Within HISS, a neutral Cu-on-Zn antisite (site 1 of 2) in AgCuZn2 (I-4m2) (36-atom cell) is found to have an electronic DOS in a window of about ±0.4 eV centered on the Fermi energy of 0.193 states/eV per atom.

The point defect Ta_Ag in silver aluminium oxide (Pna2_1, No. 33) (1 in 8) was studied in DFT (PBEsol), where its cell parameter a equals 5.327 Å, its b-axis length equals 7.013 Å, its c-axis lattice parameter equals 5.329 Å, its mean dopant–neighbour distance over the 4 closest atoms equals 2.020 Å and its change in average atomic volume equals -0.954 %.

The (010) surface of Mn2Co3Si (Cmmm) (17.9 Å film) was studied in HISS (remark: doubtful), where its work function φ equals 4.32 eV.

The (100) facet of Hg2MgTe3 (Cmc2_1, No. 36) (6.9 Å film) was studied in DFT (PBEsol), where its calculated bandgap energy equals 1.73 eV.

Within r2SCAN+rVV10, K substituting for Mo in 2H-MoTe2 (P63/mmc) (1 in 8) is found to have a calculated HOMO-LUMO gap of 0.000 eV.

The point defect Vac_Zr[0] (next to 12 Cr and 4 Zr) in AlCr8Zr3 (P3m1, No. 156) (36-atom cell) was studied in r2SCAN+rVV10, where its electronic DOS in a window of about ±0.4 eV centered on the Fermi energy equals 1.036 states/eV per atom.

NiCu3Se4 (P-43m, No. 215) was studied in DFT (r2SCAN), where its cell volume per atom equals 20.5 A^3/atom.

B4P2AsSb (R3m, No. 160) was studied in DFT (PBEsol) (remark: doubtful: the gap is so narrow that the bands may be inverted), where its effective mass of electrons equals 0.32 m0.

Within r2SCAN-L, As2OS2 (P1) is found to have an effective mass of electrons of 0.43 m0.

The point defect Zn_Cd in Cd4BeTe5 (I-4, No. 82) (1 in 12) was studied in hybrid DFT (HSE06) (remark: doubtful: it includes the strain energy of another functional's geometry), where its substitution energy E_sub equals 0.00 eV.

The (001) facet of PbTe2 (Pa-3, No. 205) (15.3 Å film) was studied in DFT (r2SCAN), where its specific surface energy equals 0.16 J/m².

Within PET-MAD-S 1.6+D3(BJ) (machine-learned potential), the point defect P_Se (site 5 of 5) in Pt2HfSSe5 (P3m1, No. 156) (1 in 20) is found to have a substitution energy E_sub of 1.76 eV.

The point defect Va_O[0] (site 2 of 2) in orthorhombic perovskite VScO3 (40-atom cell) was studied in r2SCAN+rVV10, where its cell spin magnetic moment equals 16 Bohr magnetons and its largest local magnetic moment (spin contribution) equals 1.599 Bohr magnetons.

Within PET-MAD-S 1.6 (machine-learned potential), Al2Au2MgBa (P-3m1, No. 164) is found to have a bulk modulus K of 66 GPa.

Within rigid-ion Morse (force field), Mg2GeSiO6 (P21/c) is found to have a Hill shear modulus of 120.7 GPa, a Young's modulus (Voigt–Reuss–Hill average) of 308.2 GPa, a Hill-averaged Poisson ratio of 0.276, an aggregate compressional wave velocity VP of 9.311 km/s, an isotropic aggregate VS of 5.176 km/s and a θD from elastic constants of 823.8 K.

GaMnGe (P4/nmm, No. 129) was studied in PBEsol+DMFT, where its largest paramagnetic-state d-shell local moment at long times equals 2.486 Bohr magnetons and its largest instantaneous d-shell magnetic moment equals 2.949 Bohr magnetons.